formula; system; method; remark; result
low-density amorphous InGaZnO4 (5.53 g/cm³); "12 O atoms (those within 4 Å of the defect) at interstitial H (charge -1; as H on metal; nearest metals Zn at 1.7 Å, In at 1.9 Å, Zn at 3.0 Å, Ga at 3.3 Å and Ga at 3.5 Å)"; DFT (r2SCAN); "not checked against measurements; a learned potential made the glass; usually not the lowest form at this charge; without the cell's charged background, about 0.2 eV higher per unit of positive charge"; average initial-state O 1s BE shift vs. the same atoms in the defect-free cell -0.20 eV
otherwise clean Si(001)-2×1, with its top layer of Ge; "reaction GeH3* → GeH2* + H* (decomposition of an adsorbed fragment; the group's H moves to a surface Ge atom that is three or more bonds from its site, and its Ge atom bonds to a surface Ge atom that is two bonds from its site) at the two atoms of one dimer (Ge-GeH3 and Ge-H), 2.36 nm² cell"; r2SCAN+rVV10; not checked against measurements; ΔE to the best-site product found -0.50 eV
gas-phase silylation Co(acac)2 + SiH4 → Co(SiH3)(acac) + Hacac; Hacac: acetylacetone (enol), acac: acetylacetonate; PBE0-D3(BJ)//ωB97X-D3(BJ); "not checked against measurements; the saddle lies below the separated products"; enthalpy change from separated reactants to the quartet-path TS at 298 K 138.2 kJ/mol
gaseous Al(CH3CH(CH3)O)(C2H5)2; -; PBE0-D3(BJ); -; "static dipole moment 0.95 D; HOMO energy -6.96 eV; theoretical HOMO-LUMO gap (E_LUMO − E_HOMO) 6.54 eV; zero-point energy (ZPE) 597.1 kJ/mol; standard entropy S° at 298 K 491 J/(mol K)"